DFT results

## MoIr$_2$(0 0 1) (I4$_1$/amd, #141), 17.3 Å film
vdW-DF-cx results
density of states within about 0.2 eV of the Fermi level: 0.807 states/eV per atom

## La$_4$Sn$_2$O(1 0 0) (I4/mmm, #139), 12.1 Å film
LDA results
density of states within about 0.2 eV of the Fermi level: 1.090 states/eV per atom